According to PBEsol+DMFT, trigonal MnHfTe4 in P-3m1, no. 164 has a largest lasting moment of a d shell in the paramagnet of 3.224 μB and a largest instantaneous moment of a d shell of 3.434 μB.
According to PBEsol+DMFT, tetragonal NiMnBaP2 in I-4m2, no. 119 has a largest lasting moment of a d shell in the paramagnet of 0.603 μB, a largest instantaneous moment of a d shell of 2.083 μB and a mass enhancement of the quasiparticles of 1.435.